Calculated properties

| Compound | Case | Theory | Remark | Result |
|---|---|---|---|---|
| thermal ALD of CuAl2 on Al/Cu-terminated θ-CuAl2(101) from Cu(dmap)2, then Al(C2H5)3 | doses: 10 Pa for 2 s then 100 Pa for 10 s, with 5 s purges, dmap: 1-dimethylamino-2-propoxide | a mean-field microkinetic model on rev-vdW-DF2 (worse than guessing on published processes) | this model missed its lab check; the precursor already loosens a ligand as it lands; the model has no sink for the precursor's carbon, so any that stays limits growth; saturation is unsure, as dense layers rebuild the surface; no growth of CuAl2; that may be false, as this functional puts deposition too far uphill; the co-reactant alone keeps depositing its own metal; not yet steady | net Al GPC at 200 °C 0.00 atoms/nm²; net Cu GPC at 200 °C 0.11 atoms/nm² |
| thermal ALD of CuAl on Al/Cu-terminated η2-CuAl(001) (axes b < c < a) from Cu(hfac)(cod), then Al(N(CH3)2)3, then H2 | doses: 10 Pa for 2 s then 100 Pa for 10 s then 100 Pa for 10 s, with 5 s purges, cod: 1,5-cyclooctadiene, hfac: hexafluoroacetylacetonate | a mean-field microkinetic model on RPBE//rev-vdW-DF2 (worse than guessing on published processes) | this model missed its lab check; the precursor already loosens a ligand as it lands; the model has no sink for the precursor's carbon, so any that stays limits growth; saturation is unsure, as dense layers rebuild the surface; no growth of CuAl, with solid C favoured; that may be false, as this functional puts deposition too far uphill; the co-reactant alone keeps depositing its own metal | net Al GPC at 300 °C 0.00 atoms/nm²; net Cu GPC at 300 °C 0.00 atoms/nm² |
| three-step thermal ALD of Ni$_2$Al$_3$ with Ni(CO)$_4$, AlI$_3$ and H$_2$ pulses, in that order, on Al-terminated Ni$_2$Al$_3$(10$\bar{1}$1) | doses: 10 Pa for 2 s then 100 Pa for 10 s then 100 Pa for 10 s, with 5 s purges | a mean-field microkinetic model on r2SCAN+rVV10//rev-vdW-DF2 (worse than guessing on published processes) | this model missed its lab check; growth from the precursor alone may be false; the model has no sink for the precursor's carbon, so any that stays limits growth; no growth of Ni2Al3, with solid C favoured; that may be false, as this functional puts deposition too far uphill; not yet steady | net Al GPC at 100 °C 0.00 atoms/nm²; net Ni GPC at 100 °C 0.018 atoms/nm² |
| NiAl deposition on aluminum-terminated NiAl(100) by thermal ALD with alternating pulses of Ni[MeC(NMe)2]2 (first) and Al(CH$_3$)$_3$ | doses: 10 Pa for 2 s then 100 Pa for 10 s, with 5 s purges, Me-amd: N,N'-dimethylacetamidinate | a mean-field microkinetic model on optB88-vdW//rev-vdW-DF2 (worse than guessing on published processes) | this model missed its lab check; growth from the precursor alone may be false; the precursor already loosens a ligand as it lands; the model has no sink for the precursor's carbon, so any that stays limits growth; no growth of NiAl, with solid C favoured; that may be false, as this functional puts deposition too far uphill | net Al GPC at 200 °C 0.020 atoms/nm²; net Ni GPC at 200 °C 0.00 atoms/nm² |
| thermal ALD of ZrAl3 on Al-terminated D023-ZrAl3(110) from Zr(N(CH3)2)4, then Al(N(CH3)2)3, then H2 | doses: 10 Pa for 2 s then 100 Pa for 10 s then 100 Pa for 10 s, with 5 s purges | a mean-field microkinetic model on rev-vdW-DF2 (worse than guessing on published processes) | this model missed its lab check; growth from the precursor alone may be false; the model has no sink for the precursor's carbon, so any that stays limits growth; saturation is unsure, as dense layers rebuild the surface; no growth of ZrAl3, with solid AlN favoured; that may be false, as this functional puts deposition too far uphill; not yet steady | net Al GPC at 200 °C 0.14 atoms/nm²; net Zr GPC at 200 °C 0.048 atoms/nm² |
| thermal ALD of RhAl on Al/Rh-terminated RhAl(110) from RhH(PF3)4, then AlH3(N(CH3)3) | doses: 10 Pa for 2 s then 100 Pa for 10 s, with 5 s purges | a mean-field microkinetic model on rev-vdW-DF2 (worse than guessing on published processes) | this model missed its lab check; growth from the precursor alone may be false; saturation is unsure, as dense layers rebuild the surface; the cycles deposit an excess of the co-reactant's metal, with solid C favoured; the co-reactant alone keeps depositing its own metal; not yet steady | net Al GPC at 200 °C 340 atoms/nm²; net Rh GPC at 200 °C 0.0051 atoms/nm² |